First-principles data

* hydroxylated (101) face of α-cristobalite SiO2 with 4.9 OH nm⁻² present as single silanols, band of the antisymmetric deformation of CH3 bonded to C (12 modes per cell) at the reacting site after the step O-H* + Hf(OiPr)4 → O-Hf(OiPr)3* + iPrOH, 1.6 nm² per periodic cell: rev-vdW-DF2 (remark: such values missed their lab check in r2SCAN+rVV10; the product may have lower forms) harmonic wavenumber (intensity-weighted mean) 1440 cm-1
* NH2/NH-terminated β-Si3N4(0001) (6.0 NH2 nm⁻², 6.0 NH nm⁻²), band of the symmetric N-H stretch of NH2 bonded to Hf (2 modes per cell) at the reacting site after the step N-Hf(NH2)(NEtMe)2* + NH3 → N-Hf(NH2)2(NEtMe)* + HNEtMe (earlier: Hf(NEtMe)4 binds at N-H and loses NEtMe as HNEtMe, then NH3 replaces the grafted group's NEtMe with NH2, releasing HNEtMe), 1.5 nm² per periodic cell: rev-vdW-DF2 (remark: such values missed their lab check in r2SCAN+rVV10; the product may have lower forms) harmonic wavenumber (intensity-weighted mean) 3391 cm-1